DFT results

formula, system, method, remark, result
"rutile SnO2(110), hydroxylated with 4.7 terminal OH/nm² and 4.7 bridging OH/nm²", "reaction O-ZnMe* + H2O → O-Zn(OH)* + CH4 (co-reactant's ligand exchange; following O-H* + ZnMe2 → O-ZnMe* + CH4; the grafted Zn is bonded to one O and one OH of the surface), periodic surface cell, 1.29 nm²", RPBE//r²SCAN+rVV10, r2SCAN+rVV10 missed its lab check on barriers; sensitive to the slab's thickness, ΔE‡ (from the adsorbed state) 1.17 eV; saddle-point energy relative to the separated reactants 0.92 eV
β-Si3N4(0001) slab capped with 6.0 NH2/nm² and 6.0 NH/nm², "etch step (*N)2(*NH)Ti(NH2) + HCl(g) → (*N)2(*NH)TiCl + NH3(g) (HCl replacing NH2; Ti in place of the reacting Si atom), supercell cross-section 1.50 nm²", r²SCAN+rVV10, this method missed its lab check on barriers; a higher saddle may lie on the way; the saddle covers only a later part of the step, "forward barrier from the starting geometry of the path 0.11 eV; relative TS energy (separated reactants = 0) -1.39 eV; overall activation energy (maximum energy rise from any state to any later state, desorption included) 0.17 eV"
GaN(10-10) slab whose top Ga atoms each carry one NH2 and whose top N atoms each carry one H, "reaction NH2* + MeOH → OMe* + NH3 (surface group's replacement), slab area 0.99 nm² per cell", RPBE//r²SCAN+rVV10, not checked against measurements, "intrinsic activation energy (adsorbed state to transition state) 1.20 eV; relative energy of the TS (separated reactants = 0) 1.09 eV; reverse activation barrier E_a,r with respect to the adsorbed products 1.20 eV"
Ge(001)-(2×1):H, "reaction GeCl2(g) + H* → GeHCl2* (insertion in a surface bond) at a surface Sn atom next to Ge, periodic surface cell, 2.56 nm²", ωB97M-V//r²SCAN+rVV10, not checked against measurements, "ΔE‡ (from the adsorbed state) 1.17 eV; saddle-point energy relative to the separated reactants 0.45 eV; E_a,rev 1.65 eV; E_a,overall (largest energy increase from any state to a later one) 1.17 eV"
"hydroxylated MgO(111), with 13.1 bridging OH per nm²", "reaction O-H* + SiH3(NiPr2) → O-SiH3* + HNiPr2 (first ligand exchange), slab area 0.91 nm² per cell", rev-vdW-DF2//r²SCAN+rVV10, r2SCAN+rVV10 missed its lab check on barriers; a higher saddle may lie on the way; a lower path may exist, "intrinsic activation energy (adsorbed state to transition state) 0.79 eV; relative energy of the TS (separated reactants = 0) 0.31 eV; reverse activation barrier E_a,r with respect to the adsorbed products 1.85 eV; overall activation energy (maximum energy increase from any state to any later state, including desorption) 0.79 eV"
"HfO2(001) (monoclinic phase, bare surface)", "etch step (*Cl)3(*O)(*OH)HfCl → the surface without it + HfCl4(g) (HfCl4 leaving; once the site has reacted with 4 HCl), 1.06 nm^2 surface supercell", RPBE//r²SCAN+rVV10, "not checked against measurements; a lower path may exist; it's only for a move to another site; the saddle may be that of another motion; the surface is metastable, as it has a lower form", E_a from an intermediate 0.52 eV
"Ge(100)-(2×1), with one SH and one H on each dimer, and every SH on the same side of the row", "etch step (*Ge)2(*GeH)Ge(SH) + H2O(g) + H2O(g) → (*Ge)2(*GeH)Ge(OH) + H2O(g) + H2S(g) (H2O replacing SH, with a second H2O as the proton's relay), at a site where one Ge atom starts bonded to S at 2.26, Ge at 2.45, Ge at 2.46, Ge at 2.50 Å, 1.28 nm² cell", ωB97M-V//r²SCAN+rVV10, r2SCAN+rVV10 missed its lab check on barriers, "barrier height measured from the adsorbed state 1.57 eV; transition-state energy vs. reactants at infinite separation 0.55 eV; reverse barrier height referenced to the adsorbed products 0.26 eV; overall energy barrier, desorption included (largest energy rise from any state to any later state) 1.57 eV"
α-cristobalite SiO2(101) with a single-silanol density of 4.9 nm⁻², "reaction O-AlMeCl* + H2O2 → O-AlCl(OOH)* + CH4 (co-reactant's ligand exchange; following O-H* + AlMe2Cl → O-AlMeCl* + CH4; the grafted Al is bonded to one O and one OH of the surface), slab area 1.63 nm² per cell", rev-vdW-DF2//r²SCAN+rVV10, r2SCAN+rVV10 missed its lab check on barriers, "intrinsic activation energy (adsorbed state to transition state) 1.03 eV; relative energy of the TS (separated reactants = 0) 0.20 eV; reverse activation barrier E_a,r with respect to the adsorbed products 1.75 eV"
"hydroxylated hexagonal La2O3(0001), with 10.0 OH per nm²", "reaction O-H* + Si2Cl6 → O-Si(SiCl3)Cl2* + HCl (first ligand exchange; SiCl3 = trichlorosilyl), 1.20 nm² cell", RPBE//r²SCAN+rVV10, r2SCAN+rVV10 missed its lab check on barriers; a higher saddle may lie on the way; a lower path may exist; the products lie above the transition state; the saddle covers only part of the step; the saddle may be that of another motion, "activation barrier, largest rise from a minimum to a saddle 0.00 eV; saddle-point energy relative to the separated reactants -0.84 eV"
otherwise H-passivated 4H-SiC(0001) surface with bilayer-high steps, "reaction CH3Cl(g) → CH3* + Cl* (dissociative adsorption) at two neighbouring atoms of a step's edge (bare C and bare C), periodic surface cell, 2.62 nm²", rev-vdW-DF2//r²SCAN+rVV10, r2SCAN+rVV10 missed its lab check on barriers; a higher saddle may lie on the way; a spin crossing wasn't calculated, "ΔE‡ (from the adsorbed state) 0.98 eV; saddle-point energy relative to the separated reactants 0.71 eV; E_a,rev 3.54 eV; E_a,overall (largest energy increase from any state to a later one) 0.98 eV"
bare amorphous Al2O3, "ligand transfer O* + MoF6 → O-MoF5* + F*, which hands F to a top Al atom (originally bonded to 3 O), 1.11 nm² cell", r²SCAN+rVV10, not checked against measurements; a higher saddle may lie on the way; a ligand has nearly transferred in the adsorbed state; one patch of a glass that a learned potential made, barrier height measured from the adsorbed state 0.16 eV
otherwise H-covered Si(001)-2×1, "reaction P(SiH3)3(g) → P(SiH3)2* + SiH3* (dissociative adsorption) at neighbouring atoms of two dimers in one row (bare Si and bare Si), 2.36 nm² cell", ωB97M-V//r²SCAN+rVV10, r2SCAN+rVV10 missed its lab check on barriers; a lower path may exist, "ΔE‡ (from the adsorbed state) 0.22 eV; saddle-point energy relative to the separated reactants -1.61 eV; E_a,rev 1.64 eV"
AlN(10-10) (clean surface), "etch step NF3(g) → 3 F (each on 1 Al) + N (on 1 Al and 1 N), with the surface's Al-N formed, and Al-N, Al-N and Al-N parted (NF3 breaking its N-F bond), supercell cross-section 0.93 nm²", r²SCAN+rVV10, not checked against measurements; crowded by its periodic images; no saddle was found; the barrier from the intact adsorbed state is unknown, forward barrier from the starting geometry of the path 0.00 eV
"W(110), with half a layer of O in threefold hollows (2×1)", "reaction MeOH → OMe* + H* (dissociative adsorption), 1.13 nm² cell", rev-vdW-DF2//r²SCAN+rVV10, r2SCAN+rVV10 missed its lab check on barriers, "ΔE‡ (from the adsorbed state) 0.34 eV; saddle-point energy relative to the separated reactants -0.47 eV; E_a,rev 0.18 eV"
bare GaAs(111)B surface in its (2×2) phase, "reaction AsH2C(CH3)3(g) → AsHC(CH3)3* + H* (dissociative adsorption) at two atoms of one trimer (bare As and bare As), periodic surface cell, 1.66 nm²", HSE06-D3(BJ)//r²SCAN+rVV10, r2SCAN+rVV10 missed its lab check on barriers, "ΔE‡ (from the adsorbed state) 1.96 eV; saddle-point energy relative to the separated reactants 1.33 eV; E_a,rev 2.06 eV; E_a,overall (largest energy increase from any state to a later one) 1.96 eV"
H/Si0.5Ge0.5(100)-(2×1) with 1 H on every dimer atom, "reaction Si-H* + Si2Cl6 → Si-Si(SiCl3)Cl2* + HCl (ligand exchange on a hydrogen-ended surface; SiCl3 = trichlorosilyl), periodic surface cell, 1.22 nm²", HSE06-D3(BJ)//r²SCAN+rVV10, not checked against measurements; one random arrangement of the alloy, "ΔE‡ (from the adsorbed state) 1.83 eV; saddle-point energy relative to the separated reactants 1.10 eV; E_b,rev referenced to the adsorbed products 1.15 eV; overall activation energy, largest rise from any state to a later one, with desorption included 1.83 eV"
clean (110)-oriented AlSb surface, "reaction Ga(C2H5)3(g) → Ga(C2H5)2* + C2H5* (dissociative adsorption; Ga(C2H5)2 goes to the Sb atom and C2H5 to the Al atom) at two bonded surface atoms (bare Al and bare Sb), periodic surface cell, 1.61 nm²", rev-vdW-DF2//r²SCAN+rVV10, r2SCAN+rVV10 missed its lab check on barriers, "ΔE‡ (from the adsorbed state) 0.01 eV; saddle-point energy relative to the separated reactants -1.01 eV; E_a,rev 0.52 eV; E_a,overall (largest energy increase from any state to a later one) 0.01 eV"
"hydroxylated anatase TiO2(001), with 4.7 terminal OH per nm²", "reaction O-H* + O-Ti(OMe)3* → (O)2Ti(OMe)2* + MeOH (later ligand exchange; following O-H* + Ti(OMe)4 → O-Ti(OMe)3* + MeOH; the grafted Ti is bonded to one O and one OH of the surface), 1.28 nm² cell", HSE06-D3(BJ)//r²SCAN+rVV10, r2SCAN+rVV10 missed its lab check on barriers; may be largely strain, "barrier height 0.85 eV; E_b,rev referenced to the adsorbed products 0.05 eV"
fluorinated β-phase Ga2O3(010) with 11.6 F per square nanometre, "ligand transfer F* + Ga(NMe2)3 → NMe2* + GaF(NMe2)2, which hands NMe2 to a top Ga atom (originally bonded to 3 F and 2 O), 1.37 nm^2 surface supercell", RPBE//r²SCAN+rVV10, "r2SCAN+rVV10 missed its lab check on barriers; a higher saddle may lie on the way; the surface is metastable, as it has a lower form", "barrier height measured from the adsorbed state 1.43 eV; transition-state energy vs. reactants at infinite separation 0.25 eV; reverse barrier height referenced to the adsorbed products 1.32 eV; overall energy barrier, desorption included (largest energy rise from any state to any later state) 1.43 eV"
"hydroxylated Y2O3 (bixbyite) (111), 3.1 bridging OH/nm^2", "reaction O-H* + YCp3 → O-Y(C5H5)2* + CpH (first ligand exchange), periodic surface cell, 1.94 nm²", RPBE//r²SCAN+rVV10, r2SCAN+rVV10 missed its lab check on barriers; a higher saddle may lie on the way, "ΔE‡ (from the adsorbed state) 0.98 eV; saddle-point energy relative to the separated reactants 1.48 eV; E_b,rev referenced to the adsorbed products 0.88 eV; overall activation energy, largest rise from any state to a later one, with desorption included 1.48 eV"
unpassivated GaP(110) surface, "etch step CHF3(g) → CHF2 (on 1 P) + F (on 1 Ga) (CHF3 breaking its C-F bond), 1.25 nm^2 surface supercell", rev-vdW-DF2//r²SCAN+rVV10, not checked against measurements, "barrier height measured from the adsorbed state 1.21 eV; transition-state energy vs. reactants at infinite separation 0.98 eV; reverse reaction barrier 1.88 eV; E_a,overall (largest rise from any state to a later one) 1.21 eV"
β-ZrF4(-111) slab, "ligand transfer F* + SiBr4 → Br* + SiFBr3, which hands Br to a top Zr atom (originally bonded to 6 F), 1.80 nm^2 surface supercell", ωB97M-V//r²SCAN+rVV10, r2SCAN+rVV10 missed its lab check on barriers, "barrier height measured from the adsorbed state 0.96 eV; transition-state energy vs. reactants at infinite separation 0.42 eV; reverse barrier height referenced to the adsorbed products 1.21 eV; overall energy barrier, desorption included (largest energy rise from any state to any later state) 0.96 eV"
clean Nb(110), "etch step CF4(g) → CF (on 3 Nb) + 3 F (each on 3 Nb) (CF4 breaking its C-F bond), 1.23 nm^2 surface supercell", rev-vdW-DF2//r²SCAN+rVV10, not checked against measurements, "barrier height measured from the adsorbed state 0.84 eV; transition-state energy vs. reactants at infinite separation 0.72 eV; reverse reaction barrier 7.54 eV; E_a,overall (largest rise from any state to a later one) 0.84 eV"
"ZrO2(001) (monoclinic phase, bare surface)", "etch step Br2(g) → Br (on 1 O) + Br (on 2 Zr), with the surface's O-Zr and Zr-O formed, and O-Zr and Zr-O parted (Br2 breaking its Br-Br bond), 1.07 nm^2 surface supercell", ωB97M-V//r²SCAN+rVV10, "not checked against measurements; a higher saddle may lie on the way; the saddle covers only a later part of the step; the saddle may be that of another motion; the surface is metastable, as it has a lower form", barrier height measured from the initial state of the reaction path 0.17 eV; transition-state energy vs. reactants at infinite separation -1.46 eV